DFT results

With HSE06 on r2SCAN geometries, we obtain for an O atom (bonded to 3 Ga at 1.84 to 2.06 Å) in low-density non-crystalline InGaZnO₄ (mass density 5.53 g/cm³) (melt-quench model no. 5, without defects) (remark: such values missed their lab check; a learned potential made the glass) a nuclear quadrupole coupling constant C_Q of ¹⁷O of 5.00 MHz. Calculations on MoCl5 adsorbed on α-cristobalite SiO2(101) with 4.9 single silanols per nm² (1.63 nm² cell) with rev-vdW-DF2//r2SCAN+rVV10 (remark: not checked against measurements; includes a surface proton's move) yield a non-dissociative adsorption energy (negative if bound) of -0.86 eV.